First-principles data

HSE12s run on In2Cu2Co (P3m1, trigonal) finished: average DOS within approximately ±0.2 eV of the Fermi level = 0.235 states/eV per atom, degree of spin polarisation around EF = -9.80 %
hybrid DFT (HSE06) run on GaAgSTe (I212121, orthorhombic) finished: calculated min. direct gap = 1.555 eV, hole conductivity effective mass (directional harmonic mean) = 0.297 m₀